Simulation summary

compound	symmetry	theory	elastic shear modulus [GPa]	tensile modulus [GPa]
Tl3PmCl6	No. 14	r2SCAN+rVV10	6	16
NiCu8Sn3	Cmcm	r2SCAN	44	118
PbV2O7	No. 205	r2SCAN	21	56
RaAgBiTe3	Cmcm	r2SCAN+rVV10	20	51
Pd4Al3Ge	No. 229	r2SCAN	45	124
ScZr2Ge3	No. 63	r2SCAN	65	165
Hf2TaWC4	No. 59	PBEsol	193	480
Cu13O7	No. 2	r2SCAN+U+rVV10	6	18
NaTh2N3	No. 194	r2SCAN	23	64
Ho3CoI3	No. 11	r2SCAN	17	39
Mg2HfTiO6	R3	r2SCAN+U	87	222
Cu3Sc2AlO6	No. 164	r2SCAN	55	147